We ran PBEsol on an antimony-on-sulfur substitution (Sb<sub>S</sub>) (site 3 of 4) in hexagonal magnesium monosulfide in P6<sub>3</sub>mc (3.12% Sb) (remark: doubtful: the moment doesn't fit the electron count, so bands are partly filled on this k-mesh) and found that its computed widest gap near the Fermi level is 1.436 eV and its computed gap between filled and empty levels is 0.000 eV.
We ran HSE06 on a neutral hydrogen vacancy (V<sub>H</sub>) in inverse perovskite barium lithium hydride (40-atom cell) and found that its computed widest gap near the Fermi level is 1.791 eV, its computed gap between filled and empty levels is 0.758 eV, its net spin moment of the cell is 1 μB and its largest spin moment on one atom is 0.028 μB.
We ran HSE06@PBE on HfSnSi2O8 in I-4m2 and found that its computed widest gap near the Fermi level is 4.376 eV and its computed gap between filled and empty levels is 4.376 eV.
We ran HSE06@PBE on neutral antisite chlorine on the bromine sublattice (Cl<sub>Br</sub>) in tetragonal ordered KBr<sub>0.5</sub>Cl<sub>0.5</sub> in P4/mmm (32-atom cell) and found that its computed widest gap near the Fermi level is 5.515 eV and its computed gap between filled and empty levels is 5.515 eV.